We ran r²SCAN on a free-standing (001) nanofilm (thickness 1.83 nm) of TiAl (P4/mmm, #123) (indices of the four-atom cell, 9 atomic layers, both faces Al-terminated, 300 K, current along [1-10], by projection on atomic spheres) and found that its ballistic conductance projected onto layer 1 from the top (Al), normalised to the total is 1.9 %, its ballistic conductance projected onto layer 2 from the top (Ti), normalised to the total is 18.7 %, its ballistic conductance projected onto layer 3 from the top (Al), normalised to the total is 1.2 %, its ballistic conductance projected onto layer 4 from the top (Ti), normalised to the total is 27.5 % and its ballistic conductance projected onto layer 5 from the top (Al), normalised to the total is 1.4 %. When an O atom (bonded to 3 In at 2.09 to 2.15 Å) in amorphous oxide with a metal composition of In:Ga:Zn = 2:1:1 (no defects, quench #5) is calculated with r2SCAN with semicore states (remark: such values missed their lab check; a learned potential made the glass), the ¹⁷O C_Q is 4.41 MHz. When the gas-phase silylation MoO2F2 + Si2H6 → MoO2(SiH3)F + SiH3F is calculated with PBE0-D3(BJ)//ωB97X-D3(BJ) (remark: not checked against measurements; a species has a lower, rearranged form), the ΔH of reaction at 298 K is -7.1 kJ mol⁻¹. We ran optB88-vdW//r2SCAN+rVV10 on the reaction ZrCp(NMe2)3 → Zr(C5H5)(NMe2)2* + NMe2* (ZrCp(NMe2)3 = (cyclopentadienyl)tris(dimethylamido)zirconium) on bare W(110) (1.13 nm² cell) (remark: not checked against measurements) and found that its reaction energy from the separated reactants to the adsorbed products, with the surface annealed is -3.76 eV. We ran r²SCAN on W_Ga with added H near the a-HfO2/a-InGa3Zn2O8 interface (5.8 angstroms inside the InGa3Zn2O8 (amorphous) from interface 1) (remark: one site in one model; shallow levels aren't counted; includes a wider rearrangement of the stack) and found that its only stable charge state within the gap of amorphous InGa3Zn2O8 is 4 e. We ran r2SCAN with semicore states on an O atom (bonded to 3 In at 2.12 to 2.23 Å) in amorphous oxide with a metal composition of In:Ga:Zn = 3:1:2 (no defects, quench #7) (remark: such values missed their lab check; a learned potential made the glass) and found that its ¹⁷O C_Q is 2.16 MHz. We ran HSE06 on C_S in wurtzite CdS (P63mc, #186) (each chemical potential set to the energy per atom of the pure element) (remark: not checked against measurements) and found that its E_form at the VBM (q = -2) is 9.97 eV. We ran RPBE on Cr_Co in fluorite-type CoSi2 (Fm-3m, #225) (remark: not checked against measurements) and found that its lowest principal value of the force dipole tensor (positive when it dilates the crystal) is 2.7 eV, its intermediate eigenvalue of the elastic dipole tensor (positive for lattice expansion) is 8.4 eV and its largest eigenvalue of the defect force-dipole tensor (positive when the defect expands the lattice) is 8.4 eV.